First-principles data

3C-SiC, N interstitial defect (N_i), 3C polytype, charge +2, spin 1/2, about C2v symmetry, nucleus: C with 1 N at 1.26 Å and 2 Si at 1.89 Å, 1.26 Å from the atom with the most spin; HSE; A(¹³C) principal value (smallest in magnitude): 13.3 MHz; ¹³C hyperfine principal value A2 (intermediate in magnitude): -45.3 MHz; largest-magnitude principal value of the ¹³C hyperfine tensor: -52.6 MHz; core-polarization contribution to the ¹³C isotropic hyperfine coupling constant: -20.1 MHz
cubic C (Fd-3m), defect pair of B at a substitutional site and a vacancy (BC–VC), charge 0, spin 1/2, about Cs symmetry, nucleus: C with 3 C at 1.50 to 1.51 Å, 2.67 Å from the atom with the most spin; HSE (remark: may be spin-contaminated); A(¹³C) principal value (smallest in magnitude): -31.5 MHz; ¹³C hyperfine principal value A2 (intermediate in magnitude): -32.9 MHz; largest-magnitude principal value of the ¹³C hyperfine tensor: -103 MHz; core-polarization contribution to the ¹³C isotropic hyperfine coupling constant: 28.1 MHz